Calculated properties

CoPtNi6 (P4/mmm) by DFT (PBE) → E$_{form}$ -0.03 eV/atom
SnSi$_2$Ge$_3$ (Imm2, No. 44) by optB88-vdW → E$_{form}$ 0.06 eV/atom
PbPd$_3$Te$_4$ (Pmmm, No. 47) by MACE-MPA-0 (machine-learned potential) (remark: doubtful: it relaxed to a cell whose proportions differ from the given one's by over 8%) → E$_{form}$ -0.25 eV/atom
Rb$_2$Y$_2$S$_3$O (Pm, No. 6) by MACE-MPA-0 (machine-learned potential) → E$_{form}$ -2.05 eV/atom
Li3Fe4ZnO8 (P-1) by PBE+U → E$_{form}$ -1.85 eV/atom
ordered GaP$_{0.25}$Sb$_{0.75}$ (Pmm2, No. 25) by DFT (PBEsol) → E$_{form}$ -0.16 eV/atom
Ti$_2$MoCu$_3$ (P3m1, No. 156) by r²SCAN+SOC (remark: doubtful: it includes the strain energy of another functional's geometry) → E$_{form}$ 0.22 eV/atom
ordered Ga$_{0.2}$Al$_{0.8}$P (R3m, No. 160) by TPSS (remark: doubtful: it includes the strain energy of another functional's geometry) → E$_{form}$ -0.60 eV/atom
Sr3Nb2SnO9 (P4/mmm) by SevenNet-l3i5 (machine-learned potential) → E$_{form}$ -2.56 eV/atom
CuV$_2$O$_5$ (Cmcm, No. 63) by PBE+U → E$_{form}$ -2.01 eV/atom
AgCu$_4$In (P-6m2, No. 187) by DFT (PBEsol) → E$_{form}$ 0.12 eV/atom
Au4In7Sb (R3m) by WC (remark: doubtful: it includes the strain energy of another functional's geometry) → E$_{form}$ -0.20 eV/atom
LaSc$_2$N$_3$ (P-3m1, No. 164) by r²SCAN+rVV10+SOC → E$_{form}$ -1.87 eV/atom
Ba$_3$WO$_6$ (R-3, No. 148) by WC (remark: doubtful: it includes the strain energy of another functional's geometry) → E$_{form}$ -2.70 eV/atom
Mg2CdZn3O6 (P3m1) by DFT (PBE) (remark: doubtful: it includes the strain energy of another functional's geometry) → E$_{form}$ -1.72 eV/atom
GeSb$_2$S$_4$ (R-3m, No. 166) by PET-MAD-S 1.6 (machine-learned potential) (remark: doubtful: it includes the strain energy of another functional's geometry) → E$_{form}$ -0.06 eV/atom
Hf$_2$ZrSnSe$_8$ (I-42m, No. 121) by AM05 (remark: doubtful: it includes the strain energy of another functional's geometry) → E$_{form}$ -0.88 eV/atom
ordered VTa$_{0.5}$Nb$_{0.5}$O$_4$ (C2/m, No. 12) by DFT-LDA → E$_{form}$ -2.91 eV/atom
Gd$_3$Si$_2$S$_8$Br (C2/c, No. 15) by PBE+U → E$_{form}$ -1.76 eV/atom
anti-La2O3-type Mg$_3$Sb$_2$ by LAK (remark: doubtful: it includes the strain energy of another functional's geometry) → E$_{form}$ -0.31 eV/atom; vs measured: formation enthalpy = -68.1 kcal/mol
SnSSe (P63mc) by PET-OMat-S+D3(BJ) (machine-learned potential) → E$_{form}$ -0.45 eV/atom
VTa$_2$C$_3$ (P-3m1, No. 164) by r2SCAN meta-GGA → E$_{form}$ -0.65 eV/atom
ordered Ga$_{0.4}$Al$_{0.6}$As$_{0.8}$P$_{0.2}$ (R3m, No. 160) by PBE+D3(BJ) → E$_{form}$ -0.41 eV/atom
Ti$_3$Cu$_2$Al$_2$ (I4mm, No. 107) by DFT (PBEsol) → E$_{form}$ -0.26 eV/atom
TeSnO4 (Cmmm) by DFT (PBEsol) → E$_{form}$ -1.31 eV/atom
tetragonal Bi$_4$Ti$_3$O$_{12}$, initial structure: I4/mmm by r2SCAN meta-GGA (remark: doubtful: it includes the strain energy of another functional's geometry) → E$_{form}$ -2.27 eV/atom
ordered Hf$_{0.5}$Zr$_{0.5}$WO$_4$ (P2/m, No. 10) by DFT (PBE) (remark: doubtful: it includes the strain energy of another functional's geometry) → E$_{form}$ -2.44 eV/atom
Ni3Ag3Sn2 (Pm) by PET-OMat-S (machine-learned potential) → E$_{form}$ 0.14 eV/atom
NiAuSi$_4$ (P4/mmm, No. 123) by DFT (PBEsol) → E$_{form}$ -0.11 eV/atom
ordered Mg$_{0.5}$Zn$_{0.5}$SnO$_2$ (P3m1, No. 156) by r2SCAN meta-GGA (remark: doubtful: it includes the strain energy of another functional's geometry) → E$_{form}$ -1.55 eV/atom
WCrRu$_2$N$_4$ (P3m1, No. 156) by SevenNet-l3i5 (machine-learned potential) (remark: not the ground state) → E$_{form}$ 0.04 eV/atom
InGaAlP$_3$ (P3m1, No. 156), starting from P3m1 structure 2 by SevenNet-0 (machine-learned potential) → E$_{form}$ -0.41 eV/atom